Calculated properties

## Zr3Mn3Co3SiGe2 (space group Imm2)
r2SCAN-L results
remark: doubtful: it includes the strain energy of another functional's geometry
mixing energy relative to ZrMnCoGe and ZrMnCoSi in the F-43m structure: 0.121 meV per atom

## Mg2AgInS4 (space group Cm)
DFT (PBEsol) results
heat of formation: -0.90 eV/atom